Relaxed structures from a DFT study of these cases:
- C on O's site with added H near the interface of amorphous SiO2 on amorphous InGaZnO4
- C on O's site near the interface of amorphous SiO2 on amorphous InGaZnO4

They can include metastable forms and reference structures, such as a clean host or a free molecule. Learned potentials proposed many of the starting structures, and made any amorphous part.

A periodic cell (CGa20In20O149Si35Zn20, charge +1, net moment 1 μB), relaxed in r2SCAN:
245
Lattice="11 0 0 0 11 0 0 0 26.3236" pbc="T T T"
O 7.569 9.943 0.133
Si 9.252 10.07 0.108
O 1.682 7.855 0.246
O 6.772 1.992 0.316
Zn 0.402 6.27 0.333
O 9.637 0.567 0.457
Zn 8.864 2.239 0.57
O 4.529 3.606 0.59
O 2.062 10.59 0.618
Ga 6.332 0.26 0.67
In 4.994 5.811 0.701
O 2.014 2.675 0.807
O 10.065 9.074 1.128
O 6.019 7.674 1.351
Ga 0.889 9.178 1.389
In 1.93 1.04 2.138
O 9.105 3.252 2.222
Zn 2.979 3.825 2.167
In 7.929 6.813 2.192
C 0.056 6.7 2.251
O 6.322 10.78 2.433
Zn 5.239 9.062 2.599
O 4.371 5.294 2.674
O 1.23 4.541 2.801
O 0.786 7.621 2.787
Ga 10.72 3.475 3.035
O 10.099 6.29 3.003
O 1.038 10.187 3.005
O 6.104 2.656 3.086
O 3.818 10.383 3.157
O 0.46 1.828 3.361
O 3.268 2.177 3.4
Zn 7.982 2.298 3.47
Ga 5.703 4.328 3.655
O 8.233 8.301 3.679
Zn 7.63 10.11 3.795
In 5.152 0.954 3.902
O 7.133 5.526 3.872
Zn 4.1 6.715 4.016
O 8.719 0.636 4.203
Ga 2.412 9.918 4.215
O 5.361 8.052 4.327
In 10.116 7.836 4.628
In 10.745 0.408 4.689
Zn 1.014 5.174 4.658
O 10.297 4.083 4.783
O 2.719 6.031 5.068
Zn 7.024 7.301 5.128
Ga 2.719 2.096 5.198
O 6.327 10.702 5.22
O 1.939 0.395 5.376
O 4.928 4.381 5.359
O 7.408 2.813 5.452
In 8.379 4.689 5.579
O 2.886 8.819 5.552
O 10.817 9.51 5.576
O 4.432 1.737 5.874
O 8.78 6.727 5.888
O 0.4 6.671 5.968
Zn 5.172 9.262 5.99
O 1.955 3.544 6.075
In 8.021 0.948 6.35
O 10.221 1.475 6.447
Ga 3.438 4.811 6.42
Ga 2.124 7.35 6.42
Ga 5.807 3.196 6.577
Zn 10.91 3.282 6.575
O 6.337 7.843 7.017
In 2.15 10.292 7.282
O 6.833 4.585 7.38
O 9.588 4.561 7.409
Ga 10.148 6.414 7.436
O 8.42 10.213 7.376
O 3.408 6.338 7.498
Zn 10.278 9.488 7.491
O 6.253 1.581 7.612
O 4.317 10.032 7.605
Ga 4.56 0.86 7.724
O 4.066 3.722 7.897
O 1.603 8.372 7.926
Ga 7.689 8.65 8.012
O 2.769 1.194 8.072
Zn 5.277 6.789 8.274
O 9.384 7.884 8.289
Zn 10.365 1.315 8.502
O 8.565 2.048 8.541
O 0.444 10.711 8.472
Ga 2.448 2.91 8.566
Ga 8.042 3.88 8.614
O 0.587 3.061 8.745
O 0.535 5.916 8.667
Ga 6.858 1.413 9.444
In 2.233 6.948 9.409
Ga 10.777 4.546 9.633
O 4.229 7.741 9.629
O 6.931 9.092 9.647
O 5.011 0.71 9.726
Zn 4.895 4.143 9.839
O 6.646 3.254 9.892
O 8.944 4.887 9.917
In 4.851 9.636 9.95
Zn 0.914 9.757 10.163
O 3.179 3.01 10.298
O 6.175 6.047 10.331
O 3.451 5.552 10.559
O 10.27 10.534 10.832
O 2.837 10.155 10.867
O 7.59 0.685 10.959
O 1.298 8.039 11.026
In 8.383 9.676 11.026
In 3.187 1.15 11.144
Ga 7.86 5.856 11.128
O 0.507 4.98 11.297
Ga 4.736 6.735 11.329
O 9.719 2.587 11.432
Zn 2.336 4.279 11.532
O 8.88 7.32 11.637
In 7.676 2.67 11.85
Ga 10.562 1.016 11.918
O 1.275 1.694 12.017
O 4.8 8.538 12.064
In 0.08 6.937 12.306
O 5.625 2.529 12.356
O 7.535 4.689 12.538
Zn 10.494 3.919 12.615
In 2.691 8.964 12.788
O 7.586 9.504 12.937
O 4.537 5.773 13.077
O 3.566 1.145 13.21
O 2.155 6.912 13.345
O 9.896 0.107 13.434
O 2.429 4.226 13.469
Si 5.096 1.579 13.601
O 10.178 5.566 13.642
Zn 8.463 7.856 13.566
O 10.354 8.43 13.637
Ga 5.75 9.231 13.581
O 5.911 0.171 13.672
Zn 7.883 0.236 13.846
O 1.323 10.177 13.764
In 5.938 4.284 13.909
Si 3.083 5.683 13.897
O 8.179 2.153 14.02
In 1.863 2.144 14.057
O 10.809 2.75 14.129
Si 10.788 9.908 14.143
O 6.572 7.744 14.408
O 4.05 9.251 14.53
O 5.149 2.591 14.828
Si 9.429 2.602 14.982
Si 9.721 5.509 15.198
O 8.61 6.699 15.418
O 9.056 4.08 15.543
O 3.374 5.727 15.485
O 6.333 5.318 15.577
Si 6.953 6.761 15.653
O 10.297 10.027 15.7
O 2.04 2.115 16.032
O 0.005 5.752 16.124
Si 4.011 9.759 16.094
O 9.713 1.579 16.195
O 5.334 10.669 16.265
O 7.846 10.847 16.423
O 2.702 10.601 16.49
Si 9.46 0.043 16.639
O 4.326 3.798 17.044
Si 3.536 5.183 17.016
O 6.606 7.46 17.06
O 4.18 8.537 17.121
Si 6.467 0.255 17.235
Si 2.426 1.069 17.169
O 6.271 1.851 17.406
O 2.038 5.023 17.632
Si 0.521 5.581 17.637
Si 4.919 2.605 17.934
Si 5.213 7.56 17.891
O 3.752 1.483 18.025
O 4.404 6.172 17.968
O 1.228 0.951 18.245
O 9.867 10.803 18.169
O 0.496 7.067 18.283
O 10.523 4.62 18.483
O 6.439 10.572 18.701
Si 10.85 0.767 19.038
O 10.011 2.136 19.226
O 5.688 8.13 19.339
O 5.317 3.214 19.388
O 2.528 8.184 19.587
Si 10.274 3.632 19.742
Si 1.082 7.458 19.724
Si 5.828 9.665 19.888
O 4.298 10.043 20.294
O 3.079 4.147 20.386
O 0.158 0.123 20.474
O 0.097 8.482 20.493
Si 4.661 3.98 20.633
O 1.259 6.108 20.59
O 0.603 3.563 20.653
O 9.053 4.132 20.697
Si 3.263 8.928 20.832
O 5.242 5.485 20.852
Si 1.71 4.638 21.058
O 6.694 9.831 21.232
Si 0.535 9.813 21.321
O 3.96 7.762 21.733
O 2.116 9.703 21.668
O 4.897 3.128 21.983
Si 4.95 6.526 22.055
Si 8.725 4.089 22.282
O 6.361 7.126 22.502
O 7.475 3.12 22.584
O 6.006 0.92 22.745
O 1.853 4.697 22.666
O 10.774 9.887 22.724
Si 6.7 10.461 22.743
O 8.401 5.552 22.89
O 8.805 8.142 22.861
Si 6.022 2.507 22.951
O 10.05 3.641 23.1
O 8.275 10.707 23.108
Si 7.767 6.979 23.247
O 4.285 5.654 23.283
Si 9.37 9.564 23.406
Si 2.799 5.277 23.815
O 5.997 9.527 23.832
O 2.198 6.709 24.358
O 5.609 2.871 24.482
Si 10.457 3.808 24.653
O 2.91 9.427 24.814
O 0.634 2.731 24.93
O 7.503 7.029 24.869
O 2.816 4.112 24.969
O 9.674 9.482 24.984
O 2.904 1.264 25.104
O 10.79 5.343 25.163
Si 2.756 7.883 25.326
Si 2.152 2.691 25.509
O 9.094 3.558 25.529
In 6.128 8.537 25.583
Si 3.183 10.768 25.727
O 4.255 7.374 25.776
Si 5.843 3.228 26.038
In 8.529 5.552 26.121
O 6.592 4.69 26.174
O 4.721 10.608 26.299

A periodic cell (CGa20In20O149Si35Zn20), relaxed in r2SCAN:
245
Lattice="11 0 0 0 11 0 0 0 26.3236" pbc="T T T"
In 8.556 5.328 0.016
O 7.42 9.942 0.024
O 6.692 1.926 0.346
Si 9.062 9.922 0.258
O 1.81 7.413 0.366
Zn 8.832 2.032 0.641
O 4.536 3.619 0.566
Ga 6.195 0.204 0.662
In 5.121 5.782 0.699
Zn 0.649 5.85 0.738
O 9.517 0.32 0.848
O 2.118 2.469 0.826
O 2.086 10.38 0.756
O 5.905 7.751 1.327
O 9.34 8.697 1.358
Ga 1.295 8.849 1.678
O 10.375 6.759 1.961
O 9.113 3.32 2.132
Zn 3.029 3.815 2.051
In 7.84 7.019 2.111
C 10.489 8.119 2.115
In 2.026 0.965 2.281
O 1.175 4.736 2.342
O 6.213 10.839 2.438
O 4.344 5.351 2.618
Zn 5.082 9.161 2.648
Ga 10.764 3.587 2.882
O 2.601 8.271 2.894
O 6.083 2.818 3.146
O 0.935 10.353 3.176
O 3.726 10.724 3.227
O 0.538 2.033 3.36
Zn 7.947 2.486 3.446
O 3.253 2.414 3.467
Ga 5.622 4.49 3.718
Zn 3.759 6.933 3.705
O 7.905 8.442 3.68
Zn 7.569 10.304 3.808
O 7.069 5.662 3.872
In 5.128 1.128 3.975
Ga 2.425 9.739 4.104
O 8.662 0.852 4.202
Zn 0.871 5.719 4.214
O 5.148 8.147 4.347
In 10.012 8.249 4.388
O 10.395 4.453 4.538
In 10.768 0.593 4.663
O 2.576 6.082 4.95
Zn 6.883 7.426 5.079
Ga 2.67 2.189 5.229
O 6.293 10.853 5.26
O 1.858 0.558 5.442
O 4.877 4.552 5.408
In 8.45 4.926 5.391
O 7.384 3.13 5.546
O 8.782 6.948 5.736
O 2.775 9.019 5.717
O 10.415 9.807 5.656
O 4.384 1.865 5.919
O 0.326 7.022 5.854
Zn 5.092 9.33 5.975
In 8.009 1.191 6.329
O 10.18 1.804 6.336
O 1.957 3.57 6.271
Ga 3.305 4.968 6.324
Zn 10.932 3.588 6.424
Ga 2.005 7.518 6.467
Ga 5.742 3.471 6.693
O 6.324 7.944 6.986
O 9.528 4.784 7.266
Ga 10.084 6.674 7.293
In 2.118 10.48 7.268
O 3.149 6.415 7.436
O 6.244 1.82 7.602
O 6.675 4.913 7.606
Zn 10.114 9.81 7.551
O 4.344 10.15 7.594
O 8.221 10.564 7.615
Ga 4.604 0.973 7.701
O 4.091 3.897 7.884
Ga 7.611 8.855 7.944
O 1.608 8.597 8.096
O 2.829 1.277 8.217
O 9.31 8.109 8.204
Zn 10.416 1.618 8.378
Ga 2.454 3.05 8.435
Zn 5.708 6.611 8.382
O 0.391 10.962 8.431
O 8.581 2.25 8.475
Ga 8.02 4.043 8.594
O 0.447 6.163 8.602
O 0.606 3.269 8.704
Ga 6.943 1.459 9.387
In 2.321 6.987 9.363
O 4.391 7.657 9.497
Ga 10.807 4.749 9.558
O 5.119 0.723 9.687
O 6.911 9.036 9.651
Zn 4.9 4.111 9.849
In 4.837 9.625 9.782
O 6.684 3.299 9.908
O 8.98 4.958 9.897
Zn 0.946 9.671 9.96
O 3.175 3.064 10.233
O 6.269 6.064 10.41
O 3.483 5.582 10.557
O 2.876 10.139 10.72
O 10.345 10.371 10.829
O 7.717 0.7 10.88
In 3.165 1.149 10.949
In 8.412 9.638 10.946
O 1.39 8.028 11.04
Ga 7.938 5.859 11.192
O 0.537 5.021 11.251
Ga 4.776 6.746 11.307
O 9.781 2.553 11.403
Zn 2.36 4.294 11.498
O 8.963 7.318 11.655
Ga 10.59 0.936 11.807
In 7.751 2.681 11.809
O 1.291 1.638 11.935
O 4.774 8.52 12.033
O 5.713 2.529 12.334
In 0.146 6.933 12.316
Zn 10.6 3.871 12.575
O 7.619 4.671 12.572
In 2.698 8.966 12.706
O 7.587 9.478 12.857
O 3.602 1.124 13.036
O 4.559 5.735 13.065
O 9.925 0.082 13.373
O 2.432 4.194 13.433
O 2.186 6.895 13.352
Si 5.105 1.551 13.517
Ga 5.751 9.212 13.534
O 5.926 0.147 13.633
O 10.281 5.518 13.642
Zn 8.511 7.887 13.56
Zn 7.907 0.228 13.694
O 10.411 8.416 13.654
O 1.365 10.195 13.74
In 5.952 4.234 13.872
Si 3.1 5.646 13.875
In 1.903 2.043 13.982
O 8.211 2.117 13.99
O 10.855 2.7 14.113
Si 10.826 9.913 14.113
O 6.602 7.75 14.388
O 4.058 9.237 14.499
O 5.082 2.549 14.761
Si 9.466 2.558 14.95
Si 9.755 5.469 15.173
O 8.628 6.657 15.354
O 9.086 4.039 15.505
O 6.343 5.29 15.527
O 3.373 5.673 15.471
Si 6.973 6.729 15.605
O 10.329 10.038 15.668
O 2.052 2.006 15.973
Si 4.033 9.702 16.073
O 9.707 1.554 16.193
O 10.979 5.725 16.177
O 5.363 10.6 16.258
O 2.726 10.527 16.519
O 7.874 10.775 16.493
Si 9.483 0.014 16.64
O 4.335 3.749 17.014
Si 3.54 5.132 16.998
O 6.632 7.396 17.033
O 4.201 8.462 17.084
Si 6.477 0.195 17.245
Si 2.441 1.012 17.155
O 6.283 1.797 17.369
O 2.045 4.968 17.628
Si 0.519 5.508 17.674
Si 4.94 2.56 17.901
Si 5.237 7.497 17.863
O 3.765 1.448 18.008
O 4.421 6.112 17.952
O 9.931 10.736 18.157
O 1.257 0.928 18.261
O 0.497 6.975 18.37
O 10.543 4.512 18.514
O 6.386 10.546 18.729
Si 10.894 0.675 19.068
O 10.016 2.021 19.298
O 5.377 3.184 19.341
O 5.71 8.068 19.311
O 2.542 8.065 19.687
Si 10.317 3.524 19.783
Si 1.092 7.343 19.814
Si 5.847 9.584 19.909
O 3.158 4.111 20.348
O 4.329 9.915 20.403
O 0.214 10.98 20.488
O 0.696 3.406 20.609
Si 4.737 3.923 20.61
O 0.112 8.352 20.613
O 1.261 5.975 20.653
O 9.157 4.059 20.798
O 5.333 5.412 20.891
Si 3.291 8.799 20.935
Si 1.77 4.501 21.044
O 6.781 9.729 21.219
Si 0.55 9.703 21.41
O 4.001 7.625 21.816
O 2.133 9.575 21.766
O 4.965 3.026 21.931
Si 4.997 6.389 22.141
Si 8.793 4.025 22.381
O 7.519 3.071 22.644
O 1.901 4.461 22.643
O 6.095 0.842 22.669
O 6.387 6.987 22.662
Si 6.729 10.36 22.736
O 10.777 9.819 22.814
Si 6.064 2.417 22.936
O 8.467 5.479 23.004
O 8.849 8.046 23.046
O 10.108 3.574 23.218
O 8.275 10.577 23.234
O 4.301 5.442 23.293
Si 7.802 6.877 23.421
Si 9.405 9.477 23.569
Si 2.819 5.026 23.816
O 5.909 9.457 23.763
O 2.177 6.434 24.354
O 5.568 2.709 24.46
Si 10.404 3.609 24.811
O 2.792 3.817 24.921
O 2.79 9.15 24.914
O 7.524 6.978 25.029
O 2.792 0.983 25.106
O 0.558 2.497 25.064
O 9.726 9.466 25.17
Si 2.737 7.572 25.366
Si 2.115 2.438 25.526
O 8.988 3.282 25.549
O 10.706 5.069 25.534
In 6.019 8.484 25.528
O 4.299 7.146 25.649
Si 3.086 10.514 25.785
Si 5.814 3.161 25.994
O 6.586 4.606 26.03
O 4.664 10.404 26.271

A periodic cell (CGa20In20O149Si35Zn20), relaxed in r2SCAN:
245
Lattice="11 0 0 0 11 0 0 0 26.3236" pbc="T T T"
O 6.718 4.765 0.043
Si 8.999 10.176 0.12
O 1.873 7.528 0.233
O 9.52 0.642 0.408
O 6.597 2.086 0.407
O 4.506 3.917 0.492
Ga 6.115 0.334 0.615
Zn 8.716 2.274 0.604
Zn 0.885 5.816 0.635
O 2.085 10.407 0.593
O 2.398 2.335 0.714
In 5.166 5.984 0.836
O 6.048 7.893 1.28
O 9.227 9.209 1.374
Ga 1.567 8.859 1.57
In 8.133 7.548 1.888
Zn 3.068 3.805 1.978
O 0.261 7.326 2.017
O 1.153 4.536 2.057
In 2.008 0.927 2.195
O 9.063 3.407 2.177
O 6.125 10.831 2.374
Zn 4.976 9.137 2.614
O 4.349 5.403 2.692
O 2.965 8.338 2.722
Ga 10.775 3.525 2.828
O 0.938 10.061 2.972
O 0.41 1.847 3.157
O 6.038 2.817 3.156
C 10.991 7.042 3.204
O 3.636 10.814 3.215
O 3.154 2.456 3.449
Zn 7.917 2.511 3.448
Zn 7.533 10.322 3.7
Ga 5.608 4.49 3.766
O 7.945 8.469 3.771
Zn 3.726 6.908 3.855
In 5.099 1.131 3.957
O 7.064 5.593 3.982
Ga 2.413 9.729 4.074
O 8.631 0.848 4.16
Zn 0.739 5.666 4.371
O 5.146 8.157 4.37
In 10.696 0.574 4.64
O 10.421 4.209 4.601
In 9.893 8.184 4.695
O 2.505 6.007 5.011
Zn 6.839 7.319 5.034
Ga 2.635 2.14 5.201
O 6.293 10.856 5.216
O 1.796 0.486 5.318
O 4.823 4.482 5.446
In 8.47 4.851 5.405
O 7.353 3.073 5.58
O 2.62 8.921 5.66
O 10.5 9.816 5.722
O 4.324 1.775 5.89
O 8.693 6.869 5.893
Zn 5.176 9.32 5.977
O 0.259 6.917 6.086
In 7.947 1.125 6.313
O 1.92 3.473 6.311
O 10.13 1.701 6.362
Ga 3.258 4.887 6.367
Zn 10.896 3.48 6.502
Ga 1.953 7.444 6.552
Ga 5.729 3.435 6.721
O 6.283 7.881 7.005
In 2.036 10.411 7.202
O 9.486 4.694 7.325
O 3.103 6.326 7.492
Ga 10.034 6.574 7.472
O 4.292 10.083 7.538
O 6.185 1.757 7.6
Zn 10.057 9.776 7.612
O 8.176 10.466 7.555
Ga 4.544 0.908 7.669
O 6.634 4.855 7.66
O 4.054 3.804 7.903
Ga 7.57 8.771 7.967
O 2.765 1.191 8.154
O 1.629 8.552 8.156
O 9.279 8.072 8.298
Zn 10.347 1.53 8.415
Ga 2.409 2.954 8.435
Zn 5.684 6.548 8.403
O 0.369 10.903 8.448
O 8.523 2.171 8.493
Ga 7.992 3.976 8.622
O 0.557 3.178 8.723
O 0.402 6.091 8.754
Ga 6.87 1.406 9.395
In 2.304 6.908 9.422
O 4.367 7.587 9.523
Ga 10.79 4.626 9.647
O 5.052 0.662 9.67
O 6.87 9.018 9.663
Zn 4.853 4.037 9.85
In 4.785 9.564 9.759
O 6.637 3.24 9.925
O 8.96 4.869 9.943
Zn 0.94 9.611 9.971
O 3.121 2.979 10.232
O 6.286 6.046 10.433
O 3.503 5.496 10.588
O 2.857 10.08 10.744
O 10.325 10.323 10.838
O 7.668 0.649 10.875
In 3.149 1.083 10.99
In 8.384 9.6 10.954
O 1.38 7.973 11.073
Ga 7.935 5.806 11.226
O 0.545 4.932 11.314
Ga 4.787 6.688 11.331
O 9.762 2.488 11.416
Zn 2.369 4.215 11.534
O 8.963 7.265 11.676
Ga 10.581 0.877 11.832
In 7.726 2.615 11.817
O 1.277 1.586 11.968
O 4.767 8.465 12.047
O 5.688 2.489 12.345
In 0.138 6.876 12.338
Zn 10.562 3.811 12.604
O 7.614 4.604 12.593
In 2.695 8.905 12.725
O 7.59 9.437 12.875
O 3.59 1.081 13.069
O 4.573 5.694 13.088
O 9.919 0.029 13.398
O 2.186 6.839 13.365
Si 5.099 1.508 13.533
O 2.459 4.143 13.469
Ga 5.749 9.167 13.533
O 5.924 0.106 13.616
O 10.248 5.471 13.645
Zn 8.511 7.847 13.575
O 10.413 8.364 13.684
O 1.366 10.143 13.75
Zn 7.903 0.174 13.757
In 5.958 4.189 13.903
Si 3.113 5.605 13.896
In 1.895 2.011 14.006
O 8.206 2.073 14.015
O 10.848 2.661 14.135
Si 10.831 9.862 14.133
O 6.602 7.712 14.405
O 4.057 9.193 14.504
O 5.093 2.5 14.783
Si 9.459 2.526 14.973
Si 9.751 5.433 15.184
O 8.633 6.624 15.378
O 9.082 4.007 15.53
O 3.393 5.668 15.489
O 6.348 5.259 15.553
Si 6.979 6.698 15.626
O 10.352 10.002 15.693
O 2.063 2.003 15.992
O 0.006 5.694 16.149
Si 4.044 9.691 16.066
O 9.723 1.529 16.213
O 5.365 10.611 16.205
O 7.883 10.761 16.434
O 2.737 10.516 16.512
Si 9.493 10.987 16.641
O 4.348 3.752 17.037
Si 3.562 5.14 17.018
O 6.657 7.377 17.053
O 4.242 8.478 17.102
Si 6.486 0.201 17.184
Si 2.457 0.997 17.161
O 6.302 1.801 17.32
O 2.065 4.986 17.642
Si 0.535 5.512 17.654
Si 4.964 2.547 17.892
Si 5.267 7.506 17.885
O 3.789 1.433 18.004
O 4.441 6.125 17.97
O 9.913 10.727 18.168
O 1.265 0.898 18.256
O 0.486 6.991 18.326
O 10.563 4.51 18.487
O 6.392 10.554 18.661
Si 10.896 0.668 19.06
O 10.038 2.026 19.289
O 5.434 3.141 19.335
O 5.745 8.1 19.326
O 2.542 8.097 19.62
Si 10.363 3.527 19.761
Si 1.105 7.355 19.762
Si 5.845 9.644 19.872
O 3.221 4.08 20.316
O 4.313 9.95 20.331
O 0.217 10.975 20.477
O 0.757 3.402 20.562
Si 4.801 3.921 20.585
O 1.318 5.971 20.562
O 0.129 8.341 20.596
O 9.235 4.093 20.789
O 5.373 5.429 20.807
Si 3.299 8.817 20.871
Si 1.829 4.506 20.982
O 6.755 9.924 21.168
Si 0.566 9.696 21.39
O 4.023 7.637 21.734
O 2.152 9.572 21.729
O 5.061 3.081 21.939
Si 5.042 6.417 22.05
Si 8.876 4.072 22.37
O 6.434 7.022 22.546
O 7.629 3.081 22.618
O 1.956 4.517 22.579
Si 6.737 10.46 22.719
O 10.81 9.829 22.797
O 6.1 0.941 22.882
Si 6.152 2.537 22.991
O 8.503 5.523 22.968
O 8.857 8.097 22.951
O 8.304 10.64 23.14
O 10.195 3.661 23.225
O 4.376 5.476 23.223
Si 7.825 6.928 23.34
Si 9.405 9.521 23.508
O 5.924 9.449 23.645
Si 2.906 5.031 23.748
O 2.288 6.436 24.325
O 5.729 3.044 24.486
O 2.852 9.195 24.748
O 2.859 3.79 24.807
Si 10.455 3.777 24.821
O 2.704 0.989 24.869
O 7.532 7.031 24.951
O 9.648 9.485 25.106
O 0.567 2.654 25.178
Si 2.844 7.641 25.248
Si 2.155 2.444 25.44
O 9.009 3.573 25.548
O 10.807 5.267 25.462
In 6.076 8.609 25.462
O 4.384 7.257 25.644
Si 3.078 10.578 25.61
Si 5.855 3.4 26.062
O 7.344 10.219 26.13
O 4.629 10.536 26.147
In 8.661 5.587 26.314

A periodic cell (CGa20In20O149Si35Zn20), relaxed in r2SCAN:
245
Lattice="11 0 0 0 11 0 0 0 26.3236" pbc="T T T"
O 6.692 4.78 0.04
Si 8.963 10.246 0.066
O 9.498 0.723 0.222
O 1.756 7.554 0.305
O 6.568 2.112 0.421
O 4.481 3.945 0.5
Ga 6.101 0.355 0.605
Zn 8.694 2.324 0.604
Zn 0.76 5.784 0.643
O 2.114 10.453 0.617
O 2.374 2.35 0.7
In 5.178 6.009 0.871
O 6.067 7.922 1.26
O 9.162 9.394 1.408
Ga 1.686 8.903 1.591
In 8.214 7.616 1.794
O 10.777 7.086 1.921
Zn 3.079 3.815 1.973
O 1.167 4.53 2.07
In 2.045 0.954 2.208
O 9.081 3.394 2.199
O 6.141 10.83 2.361
Zn 5.04 9.12 2.618
O 4.386 5.401 2.722
O 3.038 8.324 2.731
Ga 10.795 3.506 2.84
O 0.962 9.981 2.974
O 0.409 1.812 3.146
C 10.991 7.011 3.149
O 6.053 2.795 3.168
O 3.644 10.82 3.215
O 3.153 2.467 3.451
Zn 7.933 2.503 3.465
Zn 7.599 10.293 3.646
O 7.986 8.43 3.723
Ga 5.639 4.469 3.782
Zn 3.8 6.911 3.894
In 5.14 1.098 3.967
O 7.095 5.564 4.001
O 8.657 0.834 4.148
Ga 2.443 9.733 4.102
Zn 0.911 5.709 4.253
O 5.202 8.168 4.38
In 10.709 0.55 4.644
O 10.507 4.288 4.57
In 9.928 8.125 4.689
O 2.598 5.995 5.049
Zn 6.89 7.309 5.013
Ga 2.662 2.112 5.205
O 6.357 10.828 5.2
O 1.811 0.452 5.306
In 8.531 4.848 5.395
O 4.862 4.43 5.464
O 7.413 3.066 5.581
O 2.657 8.898 5.671
O 10.478 9.79 5.699
O 4.334 1.705 5.881
O 8.713 6.861 5.916
Zn 5.241 9.318 5.994
O 0.302 6.908 6.085
In 7.978 1.1 6.299
O 10.168 1.72 6.338
O 1.964 3.448 6.323
Ga 3.311 4.857 6.4
Zn 10.948 3.501 6.468
Ga 1.993 7.416 6.566
Ga 5.802 3.438 6.742
O 6.321 7.87 7.013
In 2.087 10.39 7.213
O 9.537 4.683 7.32
O 3.135 6.298 7.522
Ga 10.08 6.568 7.472
O 4.333 10.072 7.544
O 6.222 1.749 7.585
Zn 10.087 9.764 7.599
O 8.201 10.467 7.579
Ga 4.579 0.901 7.676
O 6.683 4.854 7.673
O 4.101 3.773 7.916
Ga 7.61 8.758 7.973
O 2.799 1.174 8.167
O 1.669 8.539 8.168
O 9.321 8.066 8.304
Zn 10.392 1.531 8.386
Ga 2.443 2.938 8.447
Zn 5.722 6.549 8.419
O 0.4 10.894 8.424
O 8.563 2.159 8.486
Ga 8.042 3.965 8.624
O 0.596 3.167 8.736
O 0.436 6.084 8.763
Ga 6.92 1.387 9.386
In 2.334 6.897 9.44
O 4.396 7.581 9.537
O 5.097 0.653 9.663
Ga 10.825 4.616 9.651
O 6.903 8.994 9.67
In 4.821 9.557 9.767
O 6.678 3.221 9.92
Zn 4.892 4.023 9.866
O 8.995 4.868 9.944
Zn 0.966 9.601 9.962
O 3.156 2.969 10.243
O 6.305 6.026 10.44
O 3.531 5.484 10.6
O 2.886 10.073 10.745
O 10.354 10.318 10.823
O 7.702 0.634 10.879
In 3.172 1.073 10.997
In 8.417 9.581 10.958
O 1.401 7.971 11.081
Ga 7.96 5.796 11.227
O 0.572 4.926 11.321
Ga 4.81 6.679 11.342
O 9.78 2.487 11.414
Zn 2.395 4.204 11.543
O 8.981 7.26 11.679
Ga 10.598 0.873 11.818
In 7.742 2.606 11.815
O 1.295 1.578 11.966
O 4.785 8.457 12.055
O 5.701 2.485 12.344
In 0.157 6.87 12.342
Zn 10.577 3.807 12.603
O 7.632 4.596 12.594
In 2.709 8.901 12.729
O 7.604 9.424 12.874
O 3.605 1.077 13.078
O 4.589 5.689 13.101
O 9.933 0.023 13.382
O 2.201 6.831 13.368
Si 5.116 1.505 13.536
O 2.476 4.134 13.477
Ga 5.762 9.164 13.539
O 5.939 0.101 13.612
O 10.253 5.468 13.642
Zn 8.524 7.839 13.582
Zn 7.918 0.167 13.736
O 10.426 8.359 13.683
O 1.376 10.141 13.756
In 5.979 4.185 13.908
Si 3.126 5.598 13.903
In 1.902 2 14.008
O 8.216 2.064 14.007
O 10.857 2.658 14.136
Si 10.838 9.86 14.13
O 6.612 7.72 14.425
O 4.062 9.194 14.503
O 5.117 2.496 14.787
Si 9.465 2.522 14.967
Si 9.754 5.426 15.18
O 8.639 6.62 15.38
O 9.081 4.001 15.521
O 3.394 5.664 15.497
O 6.353 5.259 15.559
Si 6.986 6.697 15.638
O 10.339 10.002 15.684
O 2.056 1.986 15.995
O 0.01 5.68 16.144
Si 4.042 9.69 16.066
O 9.723 1.527 16.21
O 5.351 10.629 16.201
O 7.872 10.767 16.434
O 2.727 10.498 16.521
Si 9.482 10.986 16.636
O 4.334 3.746 17.05
Si 3.556 5.139 17.027
O 6.667 7.364 17.072
O 4.257 8.475 17.094
Si 6.475 0.206 17.185
Si 2.445 0.98 17.166
O 6.292 1.805 17.338
O 2.058 4.997 17.653
Si 0.525 5.516 17.655
Si 4.945 2.539 17.905
Si 5.27 7.501 17.89
O 3.776 1.419 18.007
O 4.437 6.124 17.975
O 9.9 10.726 18.163
O 1.254 0.888 18.264
O 0.458 7.001 18.312
O 10.55 4.519 18.491
O 6.378 10.546 18.654
Si 10.876 0.672 19.057
O 10.023 2.035 19.274
O 5.728 8.1 19.336
O 5.392 3.123 19.36
O 2.502 8.134 19.596
Si 1.076 7.373 19.746
Si 10.323 3.537 19.761
Si 5.822 9.648 19.87
O 3.155 4.031 20.329
O 4.289 9.962 20.321
O 1.311 5.987 20.536
O 0.174 10.986 20.482
O 0.688 3.43 20.61
Si 4.737 3.901 20.598
O 0.098 8.348 20.591
O 9.165 4.092 20.764
O 5.28 5.42 20.801
Si 3.259 8.841 20.854
Si 1.784 4.522 20.995
O 6.727 9.941 21.167
Si 0.528 9.705 21.389
O 3.961 7.649 21.715
O 2.117 9.596 21.72
O 5.002 3.085 21.965
Si 4.984 6.435 22.028
Si 8.819 4.069 22.349
O 6.399 7.044 22.446
O 7.579 3.074 22.607
O 1.92 4.587 22.591
Si 6.693 10.458 22.723
O 10.771 9.826 22.798
O 6.057 0.938 22.899
O 8.825 8.088 22.922
Si 6.107 2.535 23.002
O 8.439 5.519 22.951
O 10.144 3.659 23.194
O 4.341 5.533 23.247
O 8.259 10.625 23.155
Si 7.761 6.937 23.282
Si 9.365 9.505 23.502
O 5.866 9.435 23.623
Si 2.876 5.062 23.771
O 2.243 6.437 24.407
O 5.696 3.051 24.496
O 2.848 3.792 24.793
Si 10.421 3.786 24.787
O 2.785 9.197 24.793
O 2.672 1 24.853
O 7.427 7.041 24.882
O 9.598 9.44 25.106
O 0.542 2.674 25.152
Si 2.768 7.652 25.325
Si 2.126 2.458 25.427
O 10.788 5.281 25.397
O 8.977 3.608 25.526
In 6.019 8.633 25.458
Si 3.065 10.604 25.6
O 4.304 7.295 25.743
Si 5.823 3.418 26.067
O 7.309 10.258 26.075
O 4.62 10.56 26.114
In 8.61 5.645 26.209
